RPBE//rev-vdW-DF2 gives oxygen-assisted abstraction Mo(CH2CHCHCH2)3* + O* → Mo(CH2CHCHCH2)2(CH2CHCCH2)* + OH* on Mo(110) precovered with 9.1 O per nm² (1.75 nm² cell) an activation barrier from the separately adsorbed reactants of 0.92 eV.